First-principles data

formula  space group  case  method  Bader charge of P (mean over 3 atoms 3.0 Å from the defect's centre) [e]  Bader charge of Ga (mean over 3 atoms 3.3 Å from the defect's centre) [e]  Bader charge of Ga (mean over 2 atoms 4.0 Å from the defect's centre) [e]  Bader charge of Ga (mean over 3 atoms 4.8 Å from the defect's centre) [e]  Bader charge of P (mean over 3 atoms 5.1 Å from the defect's centre) [e]
zinc blende GaP  F-43m, #216  Mg_Ga-Te_P associate, net charge 0 e  r2SCAN meta-GGA  -1.07  0.76  0.80  0.79  -0.79